Computed values

Within r²SCAN, Ag2Nb4O11 [#161] is found to have an average Bader volume of Ag of 18.9 Å^3, an average Bader volume of Nb of 8.8 Å^3 and an average Bader volume of O of 12.2 Å^3.
SrMg2Ni2 [I4/mmm] was studied in r²SCAN, where its average Bader volume of Sr equals 19.4 Å^3, its average Bader volume of Mg equals 8.3 Å^3 and its average Bader volume of Ni equals 32.5 Å^3.
BaRhAuP [#129] was studied in r²SCAN, where its average Bader volume of Ba equals 26.4 Å^3, its average Bader volume of Rh equals 16.6 Å^3, its average Bader volume of Au equals 26.7 Å^3 and its average Bader volume of P equals 20.7 Å^3.
Within r²SCAN, CrFe2CoP2 [#26] is found to have an average Bader volume of Cr of 9.7 Å^3, an average Bader volume of Fe of 10.1 Å^3, an average Bader volume of Co of 10.2 Å^3 and an average Bader volume of P of 14.0 Å^3.
Within r²SCAN, KCuHfS3 [#63] is found to have an average Bader volume of K of 20.3 Å^3, an average Bader volume of Cu of 12.5 Å^3, an average Bader volume of Hf of 12.2 Å^3 and an average Bader volume of S of 27.7 Å^3.
Within r²SCAN, Am [P63/mmc] is found to have an average Bader volume of Am of 33.8 Å^3.
C13H11CdCl2NO5 [#4] was studied in r2SCAN+rVV10, where its average Bader volume of N equals 13.5 Å^3, its average Bader volume of H equals 4.4 Å^3, its average Bader volume of Cd equals 15.0 Å^3, its average Bader volume of C equals 9.5 Å^3, its average Bader volume of O equals 17.3 Å^3 and its average Bader volume of Cl equals 30.9 Å^3.
Rb2MgH3F [#71] was studied in r²SCAN, where its average Bader volume of Rb equals 27.5 Å^3, its average Bader volume of Mg equals 5.6 Å^3, its average Bader volume of H equals 14.9 Å^3 and its average Bader volume of F equals 14.8 Å^3.
Within r²SCAN, ordered Ta0.5Nb0.5W [#216] is found to have an average Bader volume of Ta of 15.5 Å^3, an average Bader volume of Nb of 14.5 Å^3 and an average Bader volume of W of 18.5 Å^3.
Within r²SCAN, BaCoRuAs2 [#119] is found to have an average Bader volume of Ba of 26.1 Å^3, an average Bader volume of Co of 13.2 Å^3, an average Bader volume of Ru of 18.1 Å^3 and an average Bader volume of As of 22.6 Å^3.
Within r²SCAN, NbV5Mo4 [#123] is found to have an average Bader volume of Nb of 17.6 Å^3, an average Bader volume of V of 11.2 Å^3 and an average Bader volume of Mo of 18.0 Å^3.
Within r²SCAN, Zr2TiAs2 [P4/mbm] is found to have an average Bader volume of Zr of 15.7 Å^3, an average Bader volume of Ti of 14.2 Å^3 and an average Bader volume of As of 23.1 Å^3.
Within r²SCAN, BaCaPdSi3 [#69] is found to have an average Bader volume of Ba of 25.4 Å^3, an average Bader volume of Ca of 15.2 Å^3, an average Bader volume of Pd of 25.9 Å^3 and an average Bader volume of Si of 24.6 Å^3.
Within r²SCAN, Sr2Ni9Ge [#65] is found to have an average Bader volume of Sr of 16.0 Å^3, an average Bader volume of Ni of 13.7 Å^3 and an average Bader volume of Ge of 16.7 Å^3.
Within r²SCAN, Cs2Pb2Ti2O7 [#164] is found to have an average Bader volume of Cs of 34.2 Å^3, an average Bader volume of Pb of 31.2 Å^3, an average Bader volume of Ti of 8.7 Å^3 and an average Bader volume of O of 18.4 Å^3.
GdOs2B2 [Fddd] was studied in r²SCAN, where its average Bader volume of Gd equals 16.8 Å^3, its average Bader volume of Os equals 19.3 Å^3 and its average Bader volume of B equals 9.1 Å^3.
C4H6N8O8 [P21] was studied in r2SCAN+rVV10, where its average Bader volume of C equals 6.3 Å^3, its average Bader volume of H equals 5.0 Å^3, its average Bader volume of O equals 15.3 Å^3 and its average Bader volume of N equals 7.6 Å^3.
ordered Mg0.5Cd0.5Se [#156] was studied in r2SCAN+rVV10, where its average Bader volume of Mg equals 6.9 Å^3, its average Bader volume of Cd equals 21.7 Å^3 and its average Bader volume of Se equals 40.1 Å^3.
Mo2Fe21B6 [#225] was studied in r²SCAN, where its average Bader volume of Mo equals 14.6 Å^3, its average Bader volume of Fe equals 10.6 Å^3 and its average Bader volume of B equals 8.7 Å^3.
Mg16AuZn12 [Cm] was studied in r²SCAN, where its average Bader volume of Mg equals 7.6 Å^3, its average Bader volume of Au equals 38.1 Å^3 and its average Bader volume of Zn equals 30.1 Å^3.
Within r²SCAN, Sc4HfN4 [R-3m] is found to have an average Bader volume of Sc of 11.0 Å^3, an average Bader volume of Hf of 10.8 Å^3 and an average Bader volume of N of 13.8 Å^3.
YSc2Ni9 [#166] was studied in r²SCAN, where its average Bader volume of Y equals 13.9 Å^3, its average Bader volume of Sc equals 10.7 Å^3 and its average Bader volume of Ni equals 13.8 Å^3.
CaMo2O4 [Cmcm] was studied in r2SCAN+U, where its average Bader volume of Ca equals 11.1 Å^3, its average Bader volume of Mo equals 12.3 Å^3 and its average Bader volume of O equals 12.1 Å^3.
Within r²SCAN, boron oxide [#19] is found to have an average Bader volume of B of 1.2 Å^3 and an average Bader volume of O of 11.2 Å^3.
Within r²SCAN, LaAc2NpO8 [#10] is found to have an average Bader volume of La of 18.9 Å^3, an average Bader volume of Ac of 21.1 Å^3, an average Bader volume of Np of 13.4 Å^3 and an average Bader volume of O of 14.0 Å^3.
Within r2SCAN+rVV10, bismuth antimonide [#160] is found to have an average Bader volume of Bi of 32.0 Å^3 and an average Bader volume of Sb of 34.3 Å^3.
Cs2GaTiBr6 [#71] was studied in r2SCAN+U+rVV10, where its average Bader volume of Cs equals 39.7 Å^3, its average Bader volume of Ga equals 20.3 Å^3, its average Bader volume of Ti equals 10.4 Å^3 and its average Bader volume of Br equals 37.9 Å^3.
Li2CdSnSe4 [#33] was studied in r2SCAN+rVV10, where its average Bader volume of Li equals 3.8 Å^3, its average Bader volume of Cd equals 22.0 Å^3, its average Bader volume of Sn equals 21.0 Å^3 and its average Bader volume of Se equals 39.3 Å^3.
Within r²SCAN, NiPt3Al4 [#146] is found to have an average Bader volume of Ni of 15.9 Å^3, an average Bader volume of Pt of 24.9 Å^3 and an average Bader volume of Al of 5.3 Å^3.
NaTl3W2O8 [#164] was studied in r²SCAN, where its average Bader volume of Na equals 8.7 Å^3, its average Bader volume of Tl equals 28.0 Å^3, its average Bader volume of W equals 11.3 Å^3 and its average Bader volume of O equals 17.0 Å^3.
Within r2SCAN+rVV10, TlSn5Br12 [#12] is found to have an average Bader volume of Tl of 32.3 Å^3, an average Bader volume of Sn of 22.9 Å^3 and an average Bader volume of Br of 38.3 Å^3.
Within r²SCAN, Sc2Hf2Zr [Cmcm] is found to have an average Bader volume of Sc of 18.2 Å^3, an average Bader volume of Hf of 27.0 Å^3 and an average Bader volume of Zr of 26.5 Å^3.